Calculated properties

PET-OMAD-S (machine-learned potential) predicts that Zr3CN2 (P-62m, hexagonal) has a bulk modulus K of 210 GPa.
LDA+U gives Ba2CuO2F (R-3m, rhombohedral) a bulk modulus K of 57 GPa.
PET-OMat-S (machine-learned potential) gives HgZn3SSe3 (Cm, monoclinic) a bulk modulus K of 54 GPa.
PET-MAD-S 1.6+D3(BJ) (machine-learned potential) gives Cs2K3NaH4Br2 (Amm2, orthorhombic) a bulk modulus K of 12 GPa.